Q: What does optB88-vdW give for ScHI2 in #160?
A: The m_h* (harmonic average over directions) is 0.981 m_0.

Q: What does DFT-PBEsol give for SrPdP2O6 in #146 (remark: doubtful)?
A: The m_h* (harmonic average over directions) is 3.713 m_0.

Task: estimate the r2SCAN+D3(BJ) result for Hf2SnS5Se in #156 (under biaxial strain of -1.5% in the (0001) plane).
Answer: m_h* (harmonic average over directions) 0.320 m_0, elastic strain energy 5.902 meV atom⁻¹ and direction-averaged in-plane stress σ_ip (positive for tension) -2.722 GPa

Task: estimate the DFT-r2SCAN result for Pb3Cd2S5 in #139 (under biaxial strain of -1.5% in the (100) plane).
Answer: m_h* (harmonic average over directions) 0.262 m_0, elastic strain energy 3.898 meV atom⁻¹ and direction-averaged in-plane stress σ_ip (positive for tension) -1.755 GPa

Q: What does rVV10 give for NaLiTa2S4 in #164?
A: The m_h* (harmonic average over directions) is 0.633 m_0, the G_Hill is 55.20 GPa, the E_VRH is 135.8 GPa, the elastic constant C11 is 184.9 GPa and the elastic constant C12 is 49.84 GPa.

Q: What does DFT-r2SCAN give for Zr2N2Te in #71?
A: The m_h* (harmonic average over directions) is 0.690 m_0 and the total energy with respect to the P63/mmc structure is 19.26 meV atom⁻¹.

Q: What does DFT-PBEsol give for SrZn2O3 in Immm?
A: The m_h* (harmonic average over directions) is 1.003 m_0, the G_Hill is 57.36 GPa, the E_VRH is 150.1 GPa, the Poisson's ratio ν_H in the Hill approximation is 0.308 and the speed of sound (longitudinal, polycrystalline) is 5.848 km s⁻¹.

Task: estimate the r2SCAN+rVV10 result for SO2Cl2 in #43 (at 4 gigapascals) (remark: doubtful).
Answer: m_h* (harmonic average over directions) 3.684 m_0

Q: What does DFT-r2SCAN give for LiAgC2 in #187 (under biaxial strain of +1.5% in the (0001) plane)?
A: The m_h* (harmonic average over directions) is 1.335 m_0, the elastic strain energy is 1.070 meV atom⁻¹ and the direction-averaged in-plane stress σ_ip (positive for tension) is 0.820 GPa.

Task: estimate the DFT-r2SCAN result for FrKLaAgCl6 in #216.
Answer: m_h* (harmonic average over directions) 0.939 m_0 and median of the optical transition energies 9.382 eV

Task: estimate the DFT-PBEsol result for TlInO2 in #46.
Answer: m_h* (harmonic average over directions) 1.001 m_0

Q: What does DFT-r2SCAN give for HfTiO4 in P-421m (+0.5% biaxial strain in the (001) plane)?
A: The m_h* (harmonic average over directions) is 2.327 m_0.